Calculated properties

[DFT (LDA)] orthorhombic CoIn2Ir3Zr2 (space group C222), ε_biax = +1% in the (010) plane: density of states within about 0.2 eV of the Fermi level = 0.382 states/eV per atom
[SevenNet-0 (machine-learned potential)] tetragonal BaIn3Mg (space group I-4m2), ε_biax = +1% in the (001) plane: lowest optical phonon at the zone centre (negative if imaginary) = 24.24 cm⁻¹
[DFT (r2SCAN)] Au2Al2Se3S (space group P1): mean electron effective mass = 0.42 m_e
[DFT (r2SCAN)] orthorhombic NiPd4 (space group Immm) (remark: without LO-TO splitting): highest zone-center phonon frequency = 212 cm-1
[DFT-PBEsol] orthorhombic AgBr3ClRb2 (space group Amm2): elastic Debye temperature = 129.4 K
[M06-SX] rhombohedral Ba2O9SrW2 (space group R-3m) (remark: doubtful: it includes the strain energy of another functional's geometry): energy of mixing from Ba3W2O9 and Sr3W2O9 in the R-3m structure = -8.271 meV/atom
[PET-OMAD-S+D3(BJ) (machine-learned potential)] wurtzite BP, ε_biax = +0.5% in the (10-10) plane: energy relative to the unstrained cell = 0.780 meV/atom, mean in-plane stress, positive in tension = 2.126 GPa
[DFT (r2SCAN)] monoclinic Au4PdSn (space group C2/m), ε_biax = +0.75% in the (010) plane: volume = 17.9 Å³/atom
[DFT (LDA)] tetragonal In5P4Sb (space group I-4) (remark: doubtful: it includes the strain energy of another functional's geometry): formation energy = -0.18 eV/atom
[MS2] hexagonal HfN3Zr2 (space group P-6m2), at the lattice parameters of HfNb2N3: density of states within about 0.4 eV of the Fermi level = 0.296 states/eV per atom
[PET-OMat-S (machine-learned potential)] In2PSb (space group Pmc21): shear modulus (Hill average) = 23.36 GPa, Young's modulus (Hill average) = 59.71 GPa, Poisson's ratio (Hill average) = 0.278, Vickers hardness (empirical estimate) = 3.528 GPa, longitudinal speed of sound in a polycrystal = 3.864 km/s, transverse speed of sound in a polycrystal = 2.143 km/s
[rSCAN] CrB2 (space group R-3m): density of states within about 0.2 eV of the Fermi level = 0.375 states/eV per atom